Calculated properties

r²SCAN run on orthorhombic V2TaSi6 (C222), neutral Ta vacancy defect (Va_Ta), pure-element reservoirs, 36-atom supercell finished: defect formation energy = 3.43 eV
GGA-PBEsol run on monoclinic cupric chromate (C2/c), neutral Cu vacancy defect (Vac_Cu), pure-element reservoirs, 36-atom supercell finished: defect formation energy = 2.50 eV